Simulation summary

* TiMoN₂ in P3m1, O atom occupying a N lattice site (site 2 of 4), 25% O: LDA (remark: doubtful: the average over energy may be far from the value at the Fermi level itself, and can even change the other way) density of states within about 0.4 eV of the Fermi level 0.516 states/eV per atom